{"compound": "B2 SrS", "system": "at a pressure of 4.5 GPa", "method": "AM05", "theoretical minimum vertical band gap [eV]": 1.762, "measured": "SrS (phase not stated) at ambient pressure: smallest direct gap = 4.83 eV (2 K, at X)"}
{"compound": "Mg3Zn4STe6", "space_group": "R3m", "method": "HSE06", "theoretical minimum vertical band gap [eV]": 2.325}
{"compound": "tetragonal CaHfN₂", "space_group": "No. 129", "method": "LDA", "theoretical minimum vertical band gap [eV]": 1.740}
{"compound": "tetragonal PbPtO₄", "space_group": "No. 109", "system": "in the SnPtO₄ lattice", "method": "HSE06", "theoretical minimum vertical band gap [eV]": 2.483}
{"compound": "In3Ga3NP4As", "space_group": "P1", "system": "-0.75% biaxial strain in the (010) plane", "method": "r²SCAN0", "theoretical minimum vertical band gap [eV]": 1.936}
{"compound": "β-MoSi2", "space_group": "P6222", "system": "+0.8% biaxial strain in the (10-10) plane", "method": "PBEsol", "remark": "doubtful: the gap is so narrow that the bands may be crossed or inverted", "theoretical minimum vertical band gap [eV]": 0.535}
{"compound": "ScCsSe2", "space_group": "R-3m", "method": "HISS", "theoretical minimum vertical band gap [eV]": 3.379}
{"compound": "rhombohedral Ag₆AsPO₈", "space_group": "No. 146", "system": "biaxially strained by -4.5% in the (101̄0) plane", "method": "SCAN", "remark": "doubtful: the cells may differ in a second way, such as a distortion that only some of them made, so their differences needn't come from the stated change", "theoretical minimum vertical band gap [eV]": 0.446}